Calculated properties

| Compound | Symmetry | Theory | Mean electron effective mass [m_e] |
|---|---|---|---|
| Ca2SrSn2O7 | I4/mmm | DFT (PBEsol) | 0.34 |